DFT results

Crystal & Symmetry & Theory & Energy of formation [eV/atom] \\
\hline
CrTaN2 & P63/mmc & r²SCAN & -1.1 \\
monoclinic BaCrTiF7 & Cc, monoclinic & r²SCAN & -3.5 \\
rhombohedral LuOI & R-3m, rhombohedral & r2SCANh & -2.9 \\
rhombohedral PbZnF6 & R-3, rhombohedral & GGA-PBE & -2.0 \\